Calculated properties

Pd6Ag5Au [Cmmm] by r2SCAN meta-GGA => DOS at E_F with SOC 0.40 per eV per atom
Y2HfZrN4 [P2/m] by r2SCAN meta-GGA => DOS at E_F with SOC 0.22 per eV per atom, cohesion energy calculated with SO coupling 6.84 eV/atom
GaVTaC [P-3m1] by r2SCAN meta-GGA => DOS at E_F with SOC 0.49 per eV per atom
Ga2V3HfN2 [P3m1] by r2SCAN meta-GGA => DOS at E_F with SOC 0.55 per eV per atom